First-principles data

With r²SCAN, we obtain for NbMoAs$_4$ (P2/c) ((2+2) SL) a mean distance from Nb to its 11 nearest neighbours of 2.855 Å and a mean distance from Mo to its 11 nearest neighbours of 2.819 Å.
Calculations on TaNbAs$_4$ (P2/c) ((2+2) SL) with r²SCAN yield a mean distance from Nb to its 11 nearest neighbours of 2.865 Å and a mean distance from Ta to its 11 nearest neighbours of 2.864 Å.